First-principles data

At the transition-state theory with Eckart tunneling on PBE0-D3(BJ)//ωB97X-D3(BJ) level, the gas-phase reaction Hf(N(CH3)2)3Cp + Si(NH2)4 → Hf(NHSi(NH2)3)(N(CH3)2)2Cp + HN(CH3)2 (second reactant: a molecular model of an amino group; surface modeled: silicon nitride) (remark: not checked against measurements; another of the model's groups binds in the highest saddle, which may lie too low; overstated, as the saddle lies below the reactants) shows a log10 of the rate constant in cm³ molecule⁻¹ s⁻¹ (100 °C, high-pressure limit) of -18.1, a log10 of the rate constant in cm³ molecule⁻¹ s⁻¹ (200 °C, high-pressure limit) of -17.9, a log10 of the rate constant in cm³ molecule⁻¹ s⁻¹ (300 °C, high-pressure limit) of -17.7 and a log10 of the rate constant in cm³ molecule⁻¹ s⁻¹ (400 °C, high-pressure limit) of -17.6.
At the HSE06 level, a pair made of a nitrogen atom occupying a carbon lattice site and a fluorine atom occupying a carbon lattice site in 4H-SiC (No. 186) (4H polytype, charge -1, spin 1/2, on the hexagonal site of C and the quasi-cubic site of C, about C1 symmetry, nucleus: F with 2 Si at 1.63 to 2.01 Å, part of the defect, 2.01 Å from the atom with the most spin) (remark: in a test radical the isotropic part was over 25% off the all-electron value) shows a principal ¹⁹F hyperfine value (smallest in size) of -14.3 MHz, a principal ¹⁹F hyperfine value (middle in size) of -15.7 MHz, a principal ¹⁹F hyperfine value (largest in size) of 97.9 MHz and a core-polarization part of the isotropic ¹⁹F hyperfine coupling of -24.9 MHz.